{"compound": "amorphous In-Ga oxide (In:Ga = 3:1)", "system": "O atom (bonded to 4 In; to 3 In without the defect; 3.94 Å from the defect) at an O vacancy holding one H (charge +1; as H on metal; the missing O was bonded to 4 In; nearest metals In at 2.1 Å, In at 2.2 Å, In at 2.3 Å, In at 3.0 Å and Ga at 3.3 Å)", "method": "r2SCAN meta-GGA", "remark": "such values missed their lab check; a learned potential made the glass", "¹⁷O NMR quadrupolar coupling parameter C_Q [MHz]": 3.23, "quadrupole asymmetry parameter η": 0.45}
{"compound": "amorphous InGaZnO4 of low density (5.53 g/cm³)", "system": "O atom (bonded to 3 Ga; 2.47 Å from the defect) at an O vacancy (charge 0; the missing O was bonded to 1 In, 1 Ga and 1 Zn; nearest metals Ga at 1.5 Å, Zn at 1.7 Å, In at 2.1 Å, Ga at 2.8 Å and Ga at 3.3 Å)", "method": "r2SCAN meta-GGA", "remark": "such values missed their lab check; a learned potential made the glass", "¹⁷O NMR quadrupolar coupling parameter C_Q [MHz]": 5.43, "quadrupole asymmetry parameter η": 0.29}
{"compound": "amorphous InGaO_x (In/Ga = 1/5)", "system": "O atom (bonded to 3 Ga at 1.88 to 1.89 Å), sample 1, generated by quenching, no defect introduced", "method": "r2SCAN meta-GGA", "remark": "such values missed their lab check; a learned potential made the glass", "¹⁷O NMR quadrupolar coupling parameter C_Q [MHz]": 5.57, "quadrupole asymmetry parameter η": 0.14}
{"compound": "amorphous In-Ga-Zn oxide (In:Ga:Zn = 2:3:1)", "system": "O atom (bonded to 1 Ga and 2 Zn at 1.84 to 1.97 Å), defect-free, quenched sample 1", "method": "LAK on r2SCAN geometries", "remark": "such values missed their lab check; a learned potential made the glass", "¹⁷O NMR quadrupolar coupling parameter C_Q [MHz]": 4.27}
{"compound": "amorphous InGaO_x (In/Ga = 1/1)", "system": "O atom (bonded to 1 In and 2 Ga; to 1 In and 3 Ga without the defect; 1.81 Å from the defect) at interstitial H (charge -1; as a hydroxyl; nearest metals In at 2.4 Å, Ga at 2.5 Å, In at 2.5 Å, In at 2.7 Å and Ga at 3.0 Å)", "method": "HSE06 on r2SCAN geometries", "remark": "such values missed their lab check; a learned potential made the glass; metals trap two of the electrons, and in HSE06 such forms are almost never as stable as charge +1; includes a lasting rearrangement of the glass", "¹⁷O NMR quadrupolar coupling parameter C_Q [MHz]": -5.88}
{"compound": "amorphous In-Ga-Zn oxide (In:Ga:Zn = 4:2:3)", "system": "O atom (bonded to 2 In and 1 Zn; 2.79 Å from the defect) at an O vacancy (charge +2; the missing O was bonded to 2 In and 2 Zn; nearest metals Zn at 2.3 Å, In at 2.5 Å, Zn at 2.6 Å, In at 3.1 Å and In at 3.3 Å)", "method": "HSE06 on r2SCAN geometries", "remark": "such values missed their lab check; a learned potential made the glass", "¹⁷O NMR quadrupolar coupling parameter C_Q [MHz]": 6.31}
{"compound": "amorphous In-Ga-Zn oxide (In:Ga:Zn = 2:1:3)", "system": "O atom (bonded to 2 In, 1 Ga and 1 Zn; 3.79 Å from the defect) at interstitial H (charge -1; as a hydroxyl; nearest metals Zn at 2.4 Å, Ga at 2.5 Å, In at 2.7 Å, In at 2.7 Å and In at 2.7 Å)", "method": "LAK on r2SCAN geometries", "remark": "such values missed their lab check; a learned potential made the glass; metals trap two of the electrons, and in HSE06 such forms are almost never as stable as charge +1; includes a lasting rearrangement of the glass", "¹⁷O NMR quadrupolar coupling parameter C_Q [MHz]": -1.71}
{"compound": "amorphous In-Ga-Zn-O (In:Ga:Zn = 5:1:6)", "system": "O atom (bonded to 1 In and 3 Zn; 2.72 Å from the defect) at an O vacancy holding two H (charge 0; as two H on metals; the missing O was bonded to 1 In and 3 Zn; nearest metals Zn at 1.9 Å, Zn at 1.9 Å, In at 2.1 Å, Zn at 2.2 Å and In at 3.6 Å)", "method": "LAK on r2SCAN geometries", "remark": "such values missed their lab check; a learned potential made the glass", "¹⁷O NMR quadrupolar coupling parameter C_Q [MHz]": -3.46}
{"compound": "amorphous In-Ga-Zn oxide (In:Ga:Zn = 10:1:1)", "system": "O atom (bonded to 3 In at 2.06 to 2.13 Å), defect-free, quenched sample 1", "method": "r2SCAN meta-GGA", "remark": "such values missed their lab check; a learned potential made the glass", "¹⁷O NMR quadrupolar coupling parameter C_Q [MHz]": 4.36, "quadrupole asymmetry parameter η": 0.35}
{"compound": "amorphous In-Ga-Zn-O (In:Ga:Zn = 3:1:2)", "system": "O atom (bonded to 2 In and 1 Zn at 1.86 to 2.12 Å), sample 3, generated by quenching, no defect introduced", "method": "r2SCAN meta-GGA", "remark": "such values missed their lab check; a learned potential made the glass", "¹⁷O NMR quadrupolar coupling parameter C_Q [MHz]": 4.04, "quadrupole asymmetry parameter η": 0.47}
{"compound": "amorphous In-Ga-Zn-O (In:Ga:Zn = 2:2:1)", "system": "O atom (bonded to 3 In at 2.04 to 2.07 Å), sample 6, generated by quenching, no defect introduced", "method": "r2SCAN meta-GGA", "remark": "such values missed their lab check; a learned potential made the glass", "¹⁷O NMR quadrupolar coupling parameter C_Q [MHz]": 4.51, "quadrupole asymmetry parameter η": 0.04}
{"compound": "amorphous In-Ga-Zn-O (In:Ga:Zn = 1:3:6)", "system": "O atom (bonded to 1 Ga and 2 Zn; 2.73 Å from the defect) at an O vacancy holding one H (charge -1; as H on metal; the missing O was bonded to 1 Ga and 3 Zn; nearest metals Ga at 1.8 Å, Zn at 1.9 Å, Zn at 2.2 Å, Zn at 2.6 Å and Zn at 3.3 Å)", "method": "LAK on r2SCAN geometries", "remark": "such values missed their lab check; a learned potential made the glass; metals trap two of the electrons, and in HSE06 such forms are almost never as stable as charge +1", "¹⁷O NMR quadrupolar coupling parameter C_Q [MHz]": 4.29}
{"compound": "amorphous In-Ga-Zn-O (In:Ga:Zn = 1:2:1)", "system": "O atom (bonded to 4 Zn; to 3 Zn without the defect; 2.49 Å from the defect) at interstitial H (charge -1; as H on metal; nearest metals Zn at 1.8 Å, In at 1.9 Å, Zn at 2.8 Å, Ga at 3.0 Å and Zn at 3.2 Å)", "method": "r2SCAN meta-GGA", "remark": "such values missed their lab check; a learned potential made the glass; usually not the lowest form at this charge; includes a lasting rearrangement of the glass", "¹⁷O NMR quadrupolar coupling parameter C_Q [MHz]": 2.01, "quadrupole asymmetry parameter η": 0.09}
{"compound": "amorphous Ga2O3", "system": "O atom (bonded to 3 Ga; 2.66 Å from the defect) at an O vacancy (charge 0; the missing O was bonded to 3 Ga; nearest metals Ga at 1.5 Å, Ga at 1.7 Å, Ga at 2.0 Å, Ga at 2.8 Å and Ga at 3.1 Å)", "method": "HSE06 on r2SCAN geometries", "remark": "such values missed their lab check; a learned potential made the glass", "¹⁷O NMR quadrupolar coupling parameter C_Q [MHz]": 5.74}
{"compound": "amorphous In-Ga-Zn-O (In:Ga:Zn = 4:1:1)", "system": "O atom (bonded to 1 In, 1 Ga and 2 Zn; 3.65 Å from the defect) at an O vacancy (charge +2; the missing O was bonded to 3 In and 1 Zn; nearest metals In at 2.3 Å, In at 2.4 Å, In at 2.4 Å, Zn at 2.7 Å and Ga at 3.6 Å)", "method": "r2SCAN meta-GGA", "remark": "such values missed their lab check; a learned potential made the glass; includes a lasting rearrangement of the glass", "¹⁷O NMR quadrupolar coupling parameter C_Q [MHz]": -2.62, "quadrupole asymmetry parameter η": 0.59}
{"compound": "amorphous In-Ga-Zn-O (In:Ga:Zn = 2:1:1)", "system": "O atom (bonded to 2 In and 1 Ga; 3.74 Å from the defect) at interstitial H (charge -1; as H on metal; nearest metals In at 1.8 Å, In at 1.9 Å, Ga at 2.8 Å, In at 3.4 Å and Ga at 3.5 Å)", "method": "HSE06 on r2SCAN geometries", "remark": "such values missed their lab check; a learned potential made the glass; usually not the lowest form at this charge", "¹⁷O NMR quadrupolar coupling parameter C_Q [MHz]": 4.63}